DFT results

When the gas-phase dissociation SnCl4(NHMe2)⁻ → SnCl3(NHMe2) + Cl⁻ is calculated with ωB97M-V//ωB97X-D3(BJ) (remark: not checked against measurements), the fragmentation energy at 0 K is 1.89 eV.